Relaxed structures from a DFT study of these cases:
- C on O's site with added H near the interface of amorphous Al2O3 on β-Ga2O3(-201)
- C on O's site near the interface of amorphous Al2O3 on β-Ga2O3(-201)

They can include metastable forms and reference structures, such as a clean host or a free molecule. Learned potentials proposed many of the starting structures, and made any amorphous part.

A periodic cell (Al48CGa60HO161, charge +3), relaxed in r2SCAN:
271
Lattice="10.5862 0 0 0.3246 10.5813 0 0 0 25.3893" pbc="T T T"
Al 0.5 9.907 0.004
Ga 5.986 8.652 0.145
Ga 3.707 6.615 0.242
Ga 9.914 2.221 0.31
Ga 7.845 0.124 0.39
Ga 1.729 4.202 0.399
O 3.405 4.821 0.811
O 5.469 6.909 0.783
O 1.014 2.635 1.024
O 7.653 9.039 0.996
O 9.618 0.447 1.129
O 0.453 5.476 1.059
O 8.423 6.084 1.126
O 4.796 9.933 1.083
O 6.685 1.412 1.242
O 3.906 1.89 1.22
O 6.189 4.011 1.187
O 8.716 3.347 1.263
O 2.616 7.671 1.25
O 10.5 8.469 1.282
O 1.869 10.405 1.278
Ga 6.44 5.842 2.033
Ga 4.344 3.729 2.084
Ga 3.216 9.251 2.146
Ga 2.085 1.572 2.2
Ga 1.044 7.159 2.215
Ga 8.703 7.994 2.176
Ga 5.062 0.759 2.416
Ga 7.252 2.861 2.495
Ga 9.348 4.929 2.458
Ga 10.842 10.084 2.596
O 2.751 3.179 3.139
O 4.926 5.279 3.146
O 7.123 7.327 3.135
O 9.881 6.691 3.232
O 3.309 0.355 3.27
O 5.493 2.484 3.326
O 7.661 4.598 3.341
O 2.055 6.01 3.403
O 4.28 8.159 3.389
O 1.486 8.807 3.374
O 9.261 9.423 3.435
O 0.628 1.048 3.454
O 10.494 3.882 3.492
O 6.454 10.218 3.484
O 8.327 1.733 3.569
Ga 3.761 6.475 3.938
Ga 1.629 4.333 4.018
Ga 5.978 8.501 3.993
Ga 7.786 0.072 4.133
Ga 10.008 2.227 4.126
Ga 3.14 0.507 5.121
Ga 9.7 6.873 5.096
Ga 5.323 2.629 5.176
Ga 7.51 4.753 5.188
Ga 1.323 8.951 5.206
O 4.834 0.946 5.707
O 7.017 3.07 5.737
O 9.214 5.196 5.698
O 0.785 7.284 5.72
O 3.003 9.427 5.73
O 3.604 6.599 5.841
O 2.006 1.703 5.927
O 4.17 3.825 5.92
O 1.432 4.474 5.882
O 6.35 5.943 5.92
O 8.544 8.035 5.922
O 5.805 8.693 5.873
O 10.725 10.158 5.938
O 7.621 0.247 5.972
O 9.817 2.381 5.965
Ga 0.442 1.123 6.937
Ga 2.613 3.241 6.925
Ga 10.233 4.128 6.939
Ga 4.785 5.374 6.904
Ga 1.839 6.225 6.896
Ga 6.986 7.471 6.925
Ga 4.03 8.342 6.899
Ga 9.167 9.575 6.941
Ga 6.186 10.462 6.945
Ga 8.04 2.007 6.976
O 0.858 2.896 7.947
O 3.026 5.013 7.934
O 5.197 7.114 7.936
O 9.243 0.762 7.96
O 6.48 1.427 8.012
O 8.671 3.546 7.998
O 0.297 5.644 7.97
O 2.463 7.763 7.953
O 7.385 9.204 7.96
O 4.649 9.87 7.967
O 1.457 0.061 8.176
O 3.637 2.195 8.205
O 5.804 4.328 8.214
O 8 6.397 8.206
O 10.175 8.527 8.207
Ga 3.157 0.491 8.716
Ga 5.321 2.647 8.741
Ga 9.709 6.829 8.723
Ga 1.298 8.96 8.715
Ga 7.504 4.729 8.77
Ga 9.086 0.925 9.79
Ga 0.694 3.058 9.784
Ga 2.818 5.186 9.766
Ga 5.028 7.28 9.774
Ga 7.248 9.303 9.805
O 0.178 1.396 10.364
O 2.373 3.513 10.395
O 4.496 5.627 10.388
O 6.728 7.64 10.38
O 8.873 9.865 10.426
O 10.103 4.277 10.525
O 2.986 0.637 10.566
O 7.933 2.095 10.631
O 1.695 6.376 10.614
O 9.54 7.001 10.593
O 3.904 8.444 10.637
O 1.116 9.141 10.59
O 6.056 10.486 10.583
O 5.215 2.799 10.666
O 7.318 4.811 10.688
Ga 6.296 1.411 11.483
Ga 1.194 0.322 11.578
Ga 3.383 2.388 11.591
Ga 8.644 3.636 11.568
Ga 5.493 4.597 11.602
Ga 10.707 5.8 11.595
Ga 7.772 6.59 11.597
Ga 2.303 7.915 11.603
Ga 9.969 8.801 11.594
Ga 4.511 9.966 11.644
O 8.435 8.165 12.545
O 4.422 1.098 12.632
O 1.855 1.824 12.595
O 2.721 9.622 12.62
O 10.469 10.383 12.6
O 4.03 3.961 12.68
O 8.973 5.433 12.708
O 6.174 6.03 12.682
O 0.56 7.611 12.718
O 9.666 2.662 12.806
O 1.122 4.728 12.794
O 3.288 6.879 12.921
O 5.676 8.866 12.898
O 7.138 3.182 13.114
Ga 8.949 1.029 13.304
C 7.045 1.708 13.269
Ga 2.787 5.18 13.315
Ga 0.746 3.027 13.363
Ga 4.979 7.25 13.418
Ga 7.299 8.612 13.813
H 7.621 3.54 13.926
Al 4.533 1.236 14.389
Al 2.688 9.795 14.367
O 6.336 1.48 14.517
Al 8.937 5.618 14.504
Al 0.431 7.78 14.503
O 4.322 10.205 14.891
O 7.814 6.984 15.021
O 1.252 0.336 15.115
O 10.556 6.146 15.053
O 2.035 8.325 15.113
O 9.06 1.036 15.18
O 0.691 3 15.192
O 8.458 4.064 15.227
O 2.602 5.131 15.163
O 3.504 2.389 15.302
O 5.204 7.543 15.277
O 7.212 9.562 15.342
O 9.902 8.891 15.357
O 5.535 4.731 15.733
Al 3.852 4.088 15.866
Al 10.576 10.472 16.039
Al 7.265 0.744 16.076
Al 1.79 1.788 16.052
Al 9.587 2.766 16.089
Al 6.39 6.495 16.105
Al 5.4 9.23 16.112
Al 1.122 5.384 16.26
Al 6.925 3.898 16.612
Al 8.492 8.522 16.55
O 7.801 2.354 16.887
Al 2.26 8.424 16.908
O 5.477 0.31 16.951
O 0.045 1.491 17.046
O 10.532 4.311 17.173
O 7.405 5.516 17.187
O 3.872 9.121 17.242
O 1.486 6.852 17.283
O 6.687 8.06 17.324
O 8.617 10.271 17.259
O 3.136 4.153 17.446
O 0.943 9.543 17.449
O 2.454 1.113 17.595
O 9.378 7.367 17.704
Al 3.928 0.205 17.896
O 5.884 3.654 18.191
Al 0.753 0.534 18.424
Al 8.547 5.958 18.422
Al 4.253 4.083 18.732
Al 0.418 7.497 18.687
Al 8.027 0.382 18.909
Al 10.424 4.065 18.896
O 8.645 4.2 19.1
Al 6.713 8.177 19.149
Al 7.136 3.357 19.441
O 9.616 0.834 19.473
O 6.87 1.613 19.537
O 10.665 5.786 19.51
O 4.392 0.307 19.643
O 2.171 7.824 19.622
O 4.377 5.526 19.704
O 7.614 6.707 19.738
O 5.004 8.242 19.71
O 7.774 9.477 19.738
O 0.744 2.859 19.752
O 1.368 0.09 19.98
O 3.779 2.881 19.994
O 10.387 8.568 19.973
Al 3.676 7.086 20.13
Al 5.215 1.755 20.305
Al 2.172 3.044 20.77
Al 4.443 9.582 20.796
Al 0.141 1.232 20.93
O 6.209 3.766 20.915
Al 1.35 9.064 20.864
Al 9.142 9.364 21.042
Al 5.186 5.296 21.35
Al 0.429 5.789 21.277
Al 8.089 6.412 21.447
O 1.823 4.655 21.573
O 9.358 5.169 21.829
O 4.168 6.802 21.829
O 2.986 9.343 21.805
O 1.699 1.828 21.923
O 10.64 10.225 21.866
O 5.472 1.465 22.016
O 0.973 7.286 21.997
O 8.733 7.923 22.037
O 5.643 9.279 22.044
O 9.572 2.172 22.138
O 6.504 6.23 22.112
O 8.216 10.531 22.224
O 4.406 4.271 22.611
Al 6.246 0.017 22.753
Al 5.755 3.084 22.828
Al 9.014 3.679 22.904
Al 5.55 7.628 22.862
Al 2.785 4.738 23.116
Al 9.31 0.622 23.196
O 7.318 3.704 23.508
Al 3.161 9.392 23.603
Al 1.823 1.707 23.672
Al 1.06 7.32 23.738
Al 8.686 8.182 23.808
O 6.961 7.927 24.022
O 3.14 0.523 24.087
O 2.168 3.399 24.1
O 2.312 6.101 24.167
O 4.342 8.163 24.192
O 1.571 8.919 24.246
O 0.3 0.996 24.292
O 9.953 6.958 24.259
O 5.397 2.418 24.443
O 9.89 4.07 24.396
O 9.468 9.682 24.354
O 6.28 10.476 24.492
O 8.318 1.61 24.598
Al 4.576 0.97 25.15
Al 6.952 2.893 25.225
Al 9.647 5.573 25.304

A periodic cell (Al48CGa60HO161, charge +3), relaxed in r2SCAN:
271
Lattice="10.5862 0 0 0.3246 10.5813 0 0 0 25.3893" pbc="T T T"
Al 0.505 9.909 0.004
Ga 5.989 8.651 0.147
Ga 3.71 6.615 0.241
Ga 9.916 2.22 0.309
Ga 7.846 0.124 0.387
Ga 1.73 4.202 0.398
O 3.405 4.823 0.815
O 5.47 6.909 0.787
O 1.013 2.638 1.027
O 7.655 9.04 0.999
O 9.619 0.447 1.13
O 0.455 5.477 1.062
O 8.424 6.084 1.125
O 4.799 9.931 1.084
O 6.684 1.409 1.242
O 3.906 1.889 1.217
O 6.188 4.013 1.187
O 8.708 3.346 1.254
O 2.619 7.67 1.252
O 10.501 8.469 1.284
O 1.871 10.405 1.278
Ga 6.437 5.84 2.034
Ga 4.344 3.727 2.079
Ga 3.218 9.251 2.144
Ga 2.084 1.57 2.196
Ga 1.043 7.159 2.213
Ga 8.702 7.994 2.176
Ga 5.062 0.755 2.412
Ga 7.248 2.859 2.492
Ga 9.344 4.931 2.455
Ga 10.84 10.081 2.595
O 2.749 3.177 3.139
O 4.924 5.276 3.149
O 7.122 7.326 3.136
O 9.878 6.69 3.233
O 3.307 0.353 3.267
O 5.489 2.482 3.318
O 7.657 4.597 3.336
O 0.624 1.046 3.45
O 2.05 6.01 3.402
O 4.279 8.161 3.392
O 1.486 8.806 3.375
O 9.26 9.421 3.438
O 10.486 3.881 3.488
O 6.45 10.217 3.487
O 8.322 1.732 3.566
Ga 3.757 6.476 3.931
Ga 1.622 4.332 4.006
Ga 5.976 8.5 3.995
Ga 7.784 0.07 4.131
Ga 10.004 2.225 4.121
Ga 3.13 0.507 5.115
Ga 9.693 6.873 5.095
Ga 5.312 2.629 5.162
Ga 7.496 4.757 5.182
Ga 1.321 8.945 5.205
O 4.822 0.948 5.703
O 7.004 3.073 5.73
O 9.2 5.197 5.696
O 0.777 7.281 5.723
O 2.996 9.43 5.738
O 3.594 6.606 5.835
O 1.979 1.702 5.9
O 4.159 3.824 5.911
O 1.417 4.477 5.872
O 6.34 5.96 5.897
O 8.537 8.035 5.922
O 5.8 8.701 5.876
O 10.72 10.15 5.936
O 7.615 0.245 5.971
O 9.799 2.376 5.959
Ga 0.433 1.117 6.927
Ga 2.583 3.244 6.893
Ga 10.213 4.126 6.933
Ga 4.771 5.391 6.876
Ga 1.828 6.224 6.899
Ga 6.979 7.474 6.925
Ga 4.026 8.348 6.905
Ga 9.163 9.569 6.94
Ga 6.18 10.461 6.94
Ga 8.03 2.004 6.969
O 0.832 2.887 7.931
O 3.017 5.011 7.925
O 5.195 7.121 7.934
O 9.237 0.752 7.954
O 6.455 1.44 7.993
O 8.653 3.542 7.995
O 0.286 5.635 7.97
O 2.461 7.759 7.956
O 7.383 9.207 7.966
O 4.648 9.875 7.977
O 1.446 0.057 8.182
O 3.584 2.183 8.154
O 5.798 4.356 8.165
O 7.993 6.398 8.205
O 10.177 8.515 8.204
Ga 5.263 2.681 8.625
Ga 3.145 0.487 8.72
Ga 9.703 6.821 8.729
Ga 1.296 8.951 8.72
Ga 7.489 4.73 8.761
Ga 9.125 0.865 9.786
Ga 0.673 3.049 9.765
Ga 2.823 5.177 9.762
Ga 5.036 7.266 9.777
Ga 7.275 9.283 9.815
O 0.197 1.379 10.37
O 2.342 3.508 10.376
O 4.499 5.618 10.39
O 6.736 7.625 10.387
O 8.92 9.807 10.406
O 5.112 2.833 10.522
O 10.081 4.255 10.517
O 3.024 0.635 10.579
O 7.952 2.03 10.608
O 1.699 6.361 10.622
O 9.538 6.972 10.604
O 3.928 8.446 10.643
O 1.138 9.13 10.599
O 6.137 10.489 10.64
O 7.301 4.779 10.679
Ga 6.256 1.563 11.32
Ga 8.618 3.614 11.549
Ga 1.207 0.3 11.592
Ga 3.371 2.39 11.557
Ga 5.479 4.569 11.628
Ga 10.702 5.772 11.589
Ga 7.76 6.567 11.619
Ga 2.324 7.904 11.604
Ga 9.981 8.768 11.614
Ga 4.566 9.958 11.659
O 4.598 1.132 12.593
O 1.877 1.803 12.607
O 3.98 3.946 12.649
O 8.435 8.141 12.557
O 2.755 9.629 12.627
O 10.467 10.364 12.603
O 6.667 2.859 12.672
O 8.939 5.387 12.72
O 6.162 6.01 12.688
O 0.568 7.597 12.723
O 9.604 2.621 12.788
O 1.088 4.69 12.791
O 3.284 6.858 12.922
O 5.675 8.842 12.904
Ga 8.882 0.961 13.302
Ga 0.7 2.982 13.349
Ga 2.75 5.162 13.311
Ga 4.973 7.231 13.434
C 7.192 2.102 13.714
Ga 7.304 8.621 13.822
H 7.858 2.758 14.256
Al 4.532 1.278 14.375
Al 2.702 9.795 14.377
Al 8.929 5.597 14.524
Al 0.434 7.771 14.511
O 6.266 1.637 14.714
O 4.338 10.242 14.879
O 7.811 6.987 15.038
O 1.256 0.328 15.116
O 10.562 6.139 15.053
O 2.042 8.323 15.111
O 9.056 1.011 15.188
O 0.676 2.979 15.176
O 2.603 5.129 15.159
O 3.478 2.403 15.286
O 5.196 7.553 15.286
O 7.191 9.597 15.333
O 8.519 4.12 15.385
O 9.9 8.88 15.364
O 5.547 4.732 15.721
Al 3.863 4.092 15.863
Al 1.789 1.787 16.049
Al 10.575 10.469 16.035
Al 9.614 2.779 16.139
Al 6.377 6.495 16.113
Al 5.405 9.245 16.118
Al 7.239 0.747 16.154
Al 1.134 5.386 16.266
Al 6.961 3.901 16.604
Al 8.494 8.511 16.561
O 7.832 2.345 16.941
Al 2.26 8.426 16.909
O 5.485 0.291 17.004
O 0.055 1.483 17.05
O 10.604 4.287 17.198
O 7.344 5.536 17.238
O 3.868 9.129 17.233
O 1.49 6.855 17.286
O 6.695 8.078 17.326
O 8.614 10.253 17.28
O 3.155 4.165 17.444
O 0.943 9.542 17.449
O 2.459 1.117 17.595
O 9.382 7.351 17.713
Al 3.925 0.203 17.916
O 5.888 3.628 18.184
Al 0.76 0.527 18.425
Al 8.522 5.965 18.432
Al 4.269 4.083 18.729
Al 0.425 7.487 18.697
Al 8.04 0.38 18.925
Al 10.444 4.078 18.914
O 8.658 4.213 19.097
Al 6.717 8.189 19.153
Al 7.149 3.349 19.425
O 9.631 0.833 19.478
O 10.693 5.788 19.528
O 6.883 1.607 19.555
O 2.181 7.824 19.626
O 4.39 0.316 19.661
O 4.396 5.529 19.701
O 5.008 8.253 19.709
O 0.747 2.86 19.773
O 7.615 6.722 19.755
O 7.783 9.479 19.755
O 1.381 0.087 19.981
O 3.788 2.889 19.998
O 10.396 8.566 19.977
Al 3.689 7.087 20.127
Al 5.225 1.763 20.31
Al 2.184 3.046 20.778
Al 4.448 9.586 20.806
Al 0.155 1.235 20.931
O 6.223 3.766 20.909
Al 1.359 9.064 20.867
Al 9.152 9.361 21.05
Al 5.201 5.296 21.347
Al 0.444 5.79 21.29
Al 8.098 6.414 21.457
O 1.836 4.655 21.584
O 9.369 5.171 21.835
O 4.181 6.803 21.827
O 2.992 9.344 21.813
O 1.713 1.825 21.928
O 10.651 10.226 21.869
O 5.482 1.468 22.022
O 0.984 7.29 22.005
O 8.744 7.922 22.047
O 5.65 9.279 22.05
O 9.583 2.173 22.142
O 6.514 6.225 22.123
O 8.225 10.53 22.23
O 4.42 4.273 22.612
Al 6.255 0.018 22.754
Al 5.769 3.086 22.829
Al 9.025 3.68 22.905
Al 5.557 7.626 22.865
Al 2.8 4.737 23.121
Al 9.319 0.623 23.196
O 7.33 3.707 23.511
Al 3.168 9.393 23.608
Al 1.832 1.706 23.675
Al 1.068 7.321 23.744
Al 8.693 8.183 23.815
O 6.968 7.927 24.028
O 3.149 0.523 24.091
O 2.18 3.397 24.105
O 2.321 6.101 24.171
O 4.348 8.161 24.195
O 0.308 0.996 24.296
O 9.961 6.959 24.265
O 1.579 8.92 24.254
O 5.409 2.423 24.445
O 9.902 4.069 24.398
O 9.475 9.682 24.358
O 6.288 10.477 24.495
O 8.324 1.61 24.598
Al 4.587 0.976 25.147
Al 6.965 2.898 25.226
Al 9.651 5.573 25.304

A periodic cell (Al48CGa60HO161, charge +4, net moment 1 μB), relaxed in r2SCAN:
271
Lattice="10.5862 0 0 0.3246 10.5813 0 0 0 25.3893" pbc="T T T"
Al 0.49 9.904 0.006
Ga 5.981 8.654 0.149
Ga 3.705 6.618 0.24
Ga 9.909 2.221 0.315
Ga 7.841 0.122 0.393
Ga 1.725 4.201 0.409
O 3.403 4.824 0.809
O 5.465 6.913 0.787
O 1.012 2.633 1.03
O 7.646 9.041 1.002
O 9.611 0.446 1.134
O 0.443 5.473 1.064
O 8.416 6.087 1.129
O 4.792 9.938 1.083
O 6.685 1.417 1.239
O 3.904 1.892 1.219
O 6.195 4.009 1.178
O 8.741 3.354 1.286
O 2.615 7.674 1.25
O 10.497 8.471 1.283
O 1.864 10.408 1.279
Ga 6.452 5.846 2.022
Ga 4.349 3.734 2.077
Ga 3.215 9.256 2.14
Ga 2.087 1.575 2.2
Ga 1.043 7.162 2.212
Ga 8.705 7.997 2.176
Ga 5.066 0.768 2.409
Ga 7.261 2.868 2.486
Ga 9.36 4.928 2.455
Ga 10.843 10.09 2.596
O 2.758 3.183 3.141
O 4.936 5.282 3.138
O 7.128 7.331 3.138
O 9.885 6.694 3.231
O 3.314 0.362 3.268
O 5.502 2.491 3.32
O 7.668 4.604 3.338
O 2.057 6.019 3.404
O 4.281 8.173 3.389
O 1.489 8.813 3.372
O 9.266 9.426 3.443
O 0.632 1.051 3.462
O 10.498 3.893 3.511
O 6.455 10.232 3.486
O 8.327 1.745 3.579
Ga 3.769 6.482 3.916
Ga 1.637 4.34 4.01
Ga 5.982 8.511 3.979
Ga 7.791 0.08 4.127
Ga 10.011 2.235 4.123
Ga 3.152 0.522 5.111
Ga 9.71 6.883 5.088
Ga 5.338 2.642 5.162
Ga 7.523 4.763 5.178
Ga 1.335 8.963 5.198
O 4.841 0.966 5.715
O 9.219 5.214 5.715
O 0.788 7.303 5.729
O 3.008 9.45 5.74
O 7.023 3.088 5.752
O 3.619 6.614 5.826
O 2.018 1.716 5.925
O 4.187 3.838 5.91
O 1.44 4.49 5.88
O 6.368 5.957 5.911
O 8.561 8.046 5.926
O 5.82 8.713 5.865
O 10.74 10.169 5.946
O 7.634 0.263 5.973
O 9.823 2.393 5.97
Ga 0.456 1.138 6.926
Ga 2.627 3.259 6.903
Ga 10.245 4.143 6.937
Ga 4.801 5.391 6.878
Ga 1.855 6.237 6.876
Ga 7.001 7.484 6.908
Ga 4.052 8.355 6.875
Ga 9.182 9.588 6.931
Ga 6.204 10.479 6.931
Ga 8.054 2.023 6.973
O 0.871 2.908 7.941
O 3.044 5.027 7.911
O 5.225 7.138 7.916
O 2.489 7.767 7.942
O 9.252 0.778 7.968
O 6.499 1.442 8.028
O 8.688 3.555 8.024
O 0.317 5.653 7.983
O 7.405 9.226 7.955
O 4.675 9.882 7.972
O 1.463 0.084 8.186
O 3.644 2.22 8.197
O 5.814 4.359 8.211
O 8.006 6.425 8.22
O 10.184 8.55 8.219
Ga 3.173 0.51 8.68
Ga 5.329 2.675 8.709
Ga 9.723 6.846 8.71
Ga 1.324 8.964 8.687
Ga 7.515 4.752 8.761
Ga 2.836 5.215 9.73
Ga 5.06 7.332 9.74
Ga 9.113 0.933 9.788
Ga 0.723 3.068 9.768
Ga 7.284 9.338 9.785
O 4.508 5.684 10.35
O 0.188 1.422 10.387
O 2.394 3.545 10.379
O 6.749 7.692 10.4
O 3.018 0.675 10.547
O 8.9 9.885 10.46
O 5.232 2.848 10.649
O 10.145 4.277 10.555
O 1.732 6.382 10.623
O 9.559 7.014 10.599
O 3.926 8.489 10.59
O 1.161 9.132 10.562
O 6.126 10.537 10.619
O 7.968 2.096 10.701
O 7.337 4.821 10.698
Ga 1.261 0.318 11.524
Ga 6.331 1.497 11.451
Ga 3.389 2.45 11.586
Ga 8.678 3.681 11.56
Ga 5.484 4.682 11.56
Ga 10.752 5.816 11.596
Ga 7.781 6.644 11.636
Ga 2.365 7.921 11.587
Ga 10.018 8.754 11.556
Ga 4.514 10.012 11.596
O 4.448 1.157 12.625
O 1.855 1.847 12.581
O 8.47 8.187 12.622
O 2.757 9.643 12.601
O 10.616 10.3 12.58
O 4.051 4.011 12.665
O 8.998 5.461 12.702
O 6.205 6.073 12.666
O 0.605 7.589 12.704
O 9.568 2.599 12.846
O 1.137 4.718 12.805
O 5.654 8.995 12.828
O 3.379 6.917 12.912
Ga 9.074 0.859 13.27
O 7.069 3.33 13.294
Ga 2.804 5.234 13.319
C 6.655 2.16 13.354
Ga 0.704 3.02 13.351
Ga 5.09 7.338 13.421
Ga 7.365 9.353 13.43
Al 4.416 1.25 14.392
Al 2.659 9.792 14.351
O 6.19 1.707 14.548
H 8.127 3.685 14.472
Al 9.013 5.755 14.478
Al 0.471 7.808 14.482
O 4.292 10.212 14.879
O 10.626 6.183 15.044
O 1.196 0.315 15.099
O 8.968 1.029 15.114
O 8.719 4.112 15.129
O 2.058 8.321 15.113
O 0.683 2.97 15.182
O 2.59 5.147 15.165
O 7.928 6.944 15.214
O 7.163 9.635 15.24
O 3.425 2.391 15.311
O 5.231 7.529 15.267
O 9.911 8.893 15.321
O 5.472 4.672 15.789
Al 3.782 4.079 15.888
Al 1.75 1.751 16.042
Al 7.24 0.731 16.108
Al 9.642 2.81 16.139
Al 6.422 6.49 16.109
Al 5.414 9.215 16.075
Al 10.503 10.449 16.07
Al 1.131 5.404 16.278
Al 8.482 8.391 16.419
O 7.758 2.426 16.78
Al 6.69 3.847 16.821
O 5.475 0.324 16.929
Al 2.258 8.428 16.916
O 10.581 1.47 17.032
O 10.515 4.295 17.172
O 7.33 5.434 17.238
O 3.88 9.118 17.219
O 8.626 10.261 17.219
O 1.488 6.855 17.298
O 6.688 8.068 17.296
O 0.924 9.537 17.446
O 3.076 4.146 17.472
O 2.425 1.092 17.582
O 9.368 7.318 17.689
Al 3.915 0.191 17.879
O 5.797 3.561 18.332
Al 0.731 0.518 18.434
Al 8.519 5.931 18.423
Al 0.397 7.485 18.691
Al 4.156 4.062 18.791
Al 8.036 0.334 18.91
Al 10.417 4.06 18.914
O 8.631 4.167 19.109
Al 6.705 8.163 19.133
O 9.619 0.824 19.452
O 6.888 1.584 19.548
Al 7.148 3.328 19.549
O 10.657 5.77 19.516
O 4.386 0.29 19.62
O 2.158 7.822 19.62
O 4.345 5.511 19.728
O 7.595 6.69 19.735
O 4.995 8.228 19.697
O 7.771 9.451 19.733
O 0.735 2.844 19.751
O 1.358 0.079 19.984
O 3.737 2.852 20.039
O 10.369 8.558 19.971
Al 3.66 7.084 20.138
Al 5.196 1.731 20.296
Al 2.135 3.028 20.809
Al 4.435 9.57 20.789
Al 0.124 1.211 20.939
Al 1.338 9.05 20.868
O 6.202 3.76 20.972
Al 9.128 9.341 21.058
Al 0.407 5.782 21.291
Al 5.161 5.299 21.377
Al 8.069 6.403 21.453
O 1.794 4.644 21.591
O 9.334 5.156 21.827
O 4.154 6.807 21.836
O 2.978 9.336 21.801
O 1.659 1.807 21.942
O 10.622 10.211 21.866
O 5.457 1.452 22.007
O 0.959 7.283 21.997
O 8.721 7.906 22.045
O 5.635 9.27 22.035
O 9.542 2.162 22.129
O 6.487 6.229 22.119
O 8.201 10.517 22.223
O 4.383 4.269 22.625
Al 6.232 0.008 22.753
Al 5.734 3.076 22.828
Al 8.994 3.667 22.914
Al 5.538 7.63 22.869
Al 2.763 4.731 23.132
Al 9.29 0.615 23.202
O 7.298 3.695 23.517
Al 3.148 9.386 23.601
Al 1.805 1.697 23.69
Al 1.047 7.317 23.741
Al 8.674 8.174 23.818
O 6.95 7.926 24.026
O 3.123 0.514 24.09
O 2.153 3.389 24.11
O 2.296 6.098 24.174
O 4.329 8.16 24.195
O 1.557 8.918 24.244
O 0.28 0.991 24.298
O 9.943 6.95 24.262
O 5.374 2.405 24.437
O 9.879 4.062 24.396
O 9.454 9.677 24.358
O 6.266 10.47 24.491
O 8.307 1.61 24.602
Al 4.559 0.958 25.149
Al 6.925 2.878 25.215
Al 9.636 5.565 25.305
